Calculated properties

ordered In₀.₁₂₅Al₀.₈₇₅N (space group Cm, monoclinic), Zn substituting for Al (ZnAl), ordered alloy, 4b site with 4 N nearest neighbors at an average distance of 1.90 Å, Δμ_Zn = -0.03 eV and Δμ_Al = -3.06 eV relative to the elemental phases by r²SCAN with HSE06 band edges (remark: not checked against measurements) => formation energy with Fermi level at valence band top (charge -1) 2.73 eV, formation energy with Fermi level in mid gap 0.47 eV
2H-MoSe2 (space group P63/mmc), interstitial Cu, in the growth that favours it most, with chemical potentials relative to the elements of 0 eV for Cu by r²SCAN+rVV10 with HSE06 band edges (remark: a lower state may be missing; not checked against measurements) => formation energy with Fermi level at valence band top (charge +1) 0.46 eV, formation energy with Fermi level at valence band top (charge -1) 3.36 eV, formation energy with Fermi level in mid gap 1.15 eV
sinoite (Si₂ON₂), Ce substituting for Si (CeSi), at the chemical-potential limit giving the lowest formation energy, Δμ(Ce) = -3.86 eV, Δμ(Si) = -1.6 eV (elemental references) by r²SCAN with HSE06 band edges (remark: not converged with the cell's size; not checked against measurements) => formation energy with Fermi level at valence band top (charge 0) 4.33 eV, formation energy with Fermi level at valence band top (charge -1) 8.11 eV, formation energy with Fermi level at valence band top (charge -2) 14.25 eV, formation energy with Fermi level in mid gap 4.33 eV
ordered Sc₀.₁₂₅Al₀.₈₇₅N (space group Cm, monoclinic), Cl at an interstitial site (Clᵢ), alloy with ordered site occupancies, growth conditions best suited to forming the defect, μ_Cl − μ_Cl(elemental) = -2.15 eV by r²SCAN with HSE06 band edges (remark: a lower state may be missing; not converged with the cell's size; the host itself is unstable; the chemical potentials are unsure; the guest may have taken a host atom's site; not checked against measurements) => formation energy with Fermi level at valence band top (charge +2) 3.37 eV
WO3 (space group P21/c), C on W's site, in the growth that favours it most, with chemical potentials relative to the elements of -1.89 eV for C and -5.96 eV for W by r²SCAN with HSE06 band edges (remark: not checked against measurements) => formation energy with Fermi level at valence band top (charge +2) 0.48 eV, formation energy with Fermi level at valence band top (charge +1) 3.10 eV, formation energy with Fermi level at valence band top (charge -1) 6.11 eV, formation energy with Fermi level at valence band top (charge -2) 7.23 eV, formation energy with Fermi level in mid gap 3.58 eV
4H-SiC (space group P63mc), Pt on Si's site, on the 2b site with 4 C neighbours at a mean 1.89 Å, in the growth that favours it most, with chemical potentials relative to the elements of -0.86 eV for Pt and -0.59 eV for Si by r²SCAN with HSE06 band edges (remark: an unsure finite-size correction; not checked against measurements) => formation energy with Fermi level at valence band top (charge -3) 13.68 eV
zinc-blende GeSi (space group F-43m), Sb on Ge's site, in the growth that favours it most, with chemical potentials relative to the elements of 0 eV for Sb and 0 eV for Ge by r²SCAN with HSE06 band edges (remark: not checked against measurements) => formation energy with Fermi level at valence band top (charge +1) 0.28 eV, formation energy with Fermi level in mid gap 0.82 eV
ZrO₂ (space group Pca2₁, orthorhombic), Ni substituting for Zr (NiZr), at the chemical-potential limit giving the lowest formation energy, Δμ(Ni) = -1.31 eV, Δμ(Zr) = -8.99 eV (elemental references) by r²SCAN with HSE06 band edges (remark: not checked against measurements) => formation energy with Fermi level at valence band top (charge +2) 0.68 eV, formation energy with Fermi level at valence band top (charge +1) 1.75 eV, formation energy with Fermi level at valence band top (charge 0) 2.82 eV, formation energy with Fermi level at valence band top (charge -1) 4.26 eV, formation energy with Fermi level at valence band top (charge -2) 6.11 eV, formation energy with Fermi level at valence band top (charge -3) 10.99 eV
CuAu-I Ga₀.₅Al₀.₅As, Li substituting for Ga (LiGa), ordered alloy, under the most favorable growth conditions for the defect, Δμ_Li = -1.15 eV and Δμ_Ga = -0.89 eV relative to the elemental phases by r²SCAN with HSE06 band edges (remark: not checked against measurements) => formation energy with Fermi level at valence band top (charge -1) 2.48 eV, formation energy with Fermi level at valence band top (charge -2) 2.88 eV, formation energy with Fermi level in mid gap 1.03 eV
cubic BAs (space group F4̄3m, cubic), Na substituting for B (NaB), at the chemical-potential limit giving the lowest formation energy, Δμ(Na) = -1.34 eV, Δμ(B) = -0.24 eV (elemental references) by r²SCAN with HSE06 band edges (remark: not checked against measurements) => formation energy with Fermi level at valence band top (charge +1) 5.30 eV, formation energy with Fermi level at valence band top (charge -1) 6.80 eV, formation energy with Fermi level at valence band top (charge -2) 8.40 eV
InP, Ti at an interstitial site (Tiᵢ), under the most favourable growth conditions for the dopant, Δμ_Ti = -1.98 eV relative to the elemental phase by r²SCAN+rVV10 with HSE06 band edges (remark: a lower state may be missing; not checked against measurements) => formation energy with Fermi level at valence band top (charge +2) 1.50 eV, formation energy with Fermi level at valence band top (charge +1) 2.64 eV, formation energy with Fermi level in mid gap 2.91 eV
rhombohedral YOF, W substituting for Y (WY), Δμi = 0 for all elements, relative to the elemental phases by HSE06 (remark: a hybrid suits this metal reservoir poorly; not checked against measurements) => formation energy with Fermi level at valence band top (charge -2) 19.28 eV
cubic perovskite SrTiO₃, La substituting for Sr (LaSr), at the chemical-potential limit giving the lowest formation energy, Δμ(La) = -3.52 eV, Δμ(Sr) = -2.71 eV (elemental references) by r²SCAN with HSE06 band edges + a hydrogenic model with r²SCAN's band mass (remark: not checked against measurements) => formation energy with Fermi level at valence band top (charge 0) -0.06 eV
InN, B substituting for In (BIn), at chemical potentials of -2.55 eV (B) and 0 eV (In) with respect to the elemental reference phases by r²SCAN with HSE06 band edges (remark: an unsure finite-size correction; not checked against measurements) => formation energy with Fermi level at valence band top (charge +4) 1.80 eV, formation energy with Fermi level at valence band top (charge +3) 2.21 eV, formation energy with Fermi level at valence band top (charge +1) 2.58 eV
2H-WS₂, As at an interstitial site (Asᵢ), under the most favourable growth conditions for the dopant, Δμ_As = 0 eV relative to the elemental phase by r²SCAN+rVV10 with HSE06 band edges (remark: a lower state may be missing; not checked against measurements) => formation energy with Fermi level at valence band top (charge +3) 4.21 eV, formation energy with Fermi level at valence band top (charge +2) 4.10 eV, formation energy with Fermi level at valence band top (charge +1) 4.43 eV, formation energy with Fermi level at valence band top (charge 0) 5.13 eV, formation energy with Fermi level at valence band top (charge -1) 5.57 eV, formation energy with Fermi level at valence band top (charge -2) 7.96 eV
hexagonal BN, Mo substituting for B (MoB), Δμi = 0 for all elements, relative to the elemental phases by HSE06 (remark: a hybrid suits this metal reservoir poorly; not checked against measurements) => formation energy with Fermi level at valence band top (charge -2) 16.29 eV
2H-MoS₂, Al substituting for Mo (AlMo), Δμi = 0 for all elements, relative to the elemental phases by HSE06 (remark: a lower state may be missing; a hybrid suits this metal reservoir poorly; not checked against measurements) => formation energy with Fermi level at valence band top (charge -2) 4.50 eV
alpha-AlF₃ (space group R3̄c, rhombohedral), Cl substituting for F (ClF), at the chemical-potential limit giving the lowest formation energy, Δμ(Cl) = -2.37 eV, Δμ(F) = -5.17 eV (elemental references) by r²SCAN with HSE06 band edges (remark: an unsure finite-size correction; not checked against measurements) => formation energy with Fermi level at valence band top (charge +2) -2.01 eV
rhombohedral GeTe, Cd substituting for Ge (CdGe), at the chemical-potential limit giving the lowest formation energy, Δμ(Cd) = -0.95 eV, Δμ(Ge) = 0 eV (elemental references) by r²SCAN+rVV10 with HSE06 band edges (remark: not checked against measurements) => formation energy with Fermi level at valence band top (charge 0) 0.35 eV, formation energy with Fermi level in mid gap 0.35 eV
monoclinic HfO₂, Ag substituting for Hf (AgHf), at the chemical-potential limit giving the lowest formation energy, Δμ(Ag) = 0 eV, Δμ(Hf) = -9.21 eV (elemental references) by r²SCAN with HSE06 band edges (remark: not checked against measurements) => formation energy with Fermi level at valence band top (charge +1) 3.41 eV, formation energy with Fermi level at valence band top (charge 0) 4.28 eV, formation energy with Fermi level at valence band top (charge -1) 5.39 eV, formation energy with Fermi level at valence band top (charge -2) 7.60 eV, formation energy with Fermi level at valence band top (charge -3) 10.64 eV, formation energy with Fermi level in mid gap 1.92 eV
tetragonal BaTiO₃ (space group P4mm, tetragonal), N at an interstitial site (Nᵢ), under the most favourable growth conditions for the dopant, Δμ_N = -1.03 eV relative to the elemental phase by r²SCAN with HSE06 band edges (remark: the perfect host is probably unstable at 0 K; a lower state may be missing; not checked against measurements) => formation energy with Fermi level at valence band top (charge +3) 0.82 eV, formation energy with Fermi level at valence band top (charge +2) 2.04 eV, formation energy with Fermi level at valence band top (charge +1) 3.87 eV, formation energy with Fermi level at valence band top (charge 0) 5.53 eV, formation energy with Fermi level at valence band top (charge -1) 7.87 eV, formation energy with Fermi level in mid gap 5.34 eV
AlSb (space group F-43m), S on Sb's site, in the growth that favours it most, with chemical potentials relative to the elements of -2.1 eV for S and -0.48 eV for Sb by r²SCAN+rVV10 with HSE06 band edges (remark: not converged with the cell's size; not checked against measurements) => formation energy with Fermi level at valence band top (charge -1) 3.68 eV
YAG (Y₃Al₅O₁₂) (space group Ia3̄d, cubic), Mo at an interstitial site (Moᵢ), Δμi = 0 for all elements, relative to the elemental phases by HSE06 (remark: a lower state may be missing; an unsure finite-size correction; a hybrid suits this metal reservoir poorly; not checked against measurements) => formation energy with Fermi level at valence band top (charge +6) -8.56 eV
cristobalite-like GeSe₂ (space group I4̄2d, tetragonal), W substituting for Ge (WGe), at the chemical-potential limit giving the lowest formation energy, Δμ(W) = -1.83 eV, Δμ(Ge) = -0.9 eV (elemental references) by r²SCAN+rVV10 with HSE06 band edges (remark: not checked against measurements) => formation energy with Fermi level at valence band top (charge +2) 1.02 eV, formation energy with Fermi level at valence band top (charge +1) 1.23 eV, formation energy with Fermi level at valence band top (charge 0) 2.23 eV, formation energy with Fermi level at valence band top (charge -1) 3.97 eV, formation energy with Fermi level at valence band top (charge -2) 5.71 eV, formation energy with Fermi level at valence band top (charge -3) 8.13 eV
cubic Y₂O₃, Si substituting for O (SiO), at the chemical-potential limit giving the lowest formation energy, Δμ(Si) = -0.2 eV, Δμ(O) = -5.38 eV (elemental references) by r²SCAN with HSE06 band edges (remark: not checked against measurements) => formation energy with Fermi level at valence band top (charge +3) -6.83 eV, formation energy with Fermi level at valence band top (charge +1) 0.55 eV, formation energy with Fermi level at valence band top (charge 0) 3.93 eV, formation energy with Fermi level at valence band top (charge -1) 8.74 eV, formation energy with Fermi level at valence band top (charge -2) 13.54 eV
zircon-type HfSiO₄, La substituting for Si (LaSi), Δμi = 0 for all elements, relative to the elemental phases by HSE06 (remark: a hybrid suits this metal reservoir poorly; not checked against measurements) => formation energy with Fermi level at valence band top (charge -1) 8.24 eV
ordered Hf₀.₅Zr₀.₅O₂ (space group P2₁, monoclinic), Si substituting for O (SiO), ordered alloy, substitution at a 2a site surrounded by 2 zirconium, 1 hafnium and 1 oxygen atoms on average 2.21 Å away, grown to best favour this substitution, with silicon and oxygen chemical potentials of -0.02 and -4.64 eV referenced to the pure elements by r²SCAN with HSE06 band edges (remark: an unsure finite-size correction; not checked against measurements) => formation energy with Fermi level at valence band top (charge +6) -15.83 eV, formation energy with Fermi level at valence band top (charge +5) -12.21 eV, formation energy with Fermi level at valence band top (charge +4) -8.86 eV, formation energy with Fermi level in mid gap 1.29 eV
ferroelectric LiNbO3 (space group R3c), As on Li's site, in the growth that favours it most, with chemical potentials relative to the elements of 0 eV for As and -2.73 eV for Li by r²SCAN with HSE06 band edges (remark: not checked against measurements) => formation energy with Fermi level at valence band top (charge +4) -11.20 eV, formation energy with Fermi level at valence band top (charge +3) -7.47 eV, formation energy with Fermi level at valence band top (charge +2) -4.90 eV, formation energy with Fermi level in mid gap -1.14 eV
alpha-Al₂O₃ (space group R3̄c, rhombohedral), K at an interstitial site (Kᵢ), under the most favourable growth conditions for the dopant, Δμ_K = -0.57 eV relative to the elemental phase by r²SCAN with HSE06 band edges + a polaron self-interaction correction (remark: a lower state may be missing; not checked against measurements) => formation energy with Fermi level at valence band top (charge 0) 12.62 eV
GaAs, Cu at an interstitial site (Cuᵢ), under the most favourable growth conditions for the dopant, Δμ_Cu = 0 eV relative to the elemental phase by r²SCAN with HSE06 band edges (remark: a lower state may be missing; not checked against measurements) => formation energy with Fermi level at valence band top (charge +1) 1.00 eV, formation energy with Fermi level at valence band top (charge -1) 4.41 eV, formation energy with Fermi level in mid gap 1.68 eV
ordered Ge₀.₂₅Si₀.₇₅ (space group P4̄m2, tetragonal), Ga substituting for Ge (GaGe), ordered alloy, under the most favorable growth conditions for the defect, Δμ_Ga = 0 eV and Δμ_Ge = 0 eV relative to the elemental phases by r²SCAN with HSE06 band edges + a hydrogenic model with r²SCAN's band mass (remark: not checked against measurements) => formation energy with Fermi level at valence band top (charge 0) 0.87 eV
zinc blende AlP, Zn substituting for Al (ZnAl), at the chemical-potential limit giving the lowest formation energy, Δμ(Zn) = -0.2 eV, Δμ(Al) = -1.1 eV (elemental references) by r²SCAN with HSE06 band edges (remark: not checked against measurements) => formation energy with Fermi level at valence band top (charge 0) 1.03 eV, formation energy with Fermi level at valence band top (charge -1) 1.53 eV, formation energy with Fermi level in mid gap 0.39 eV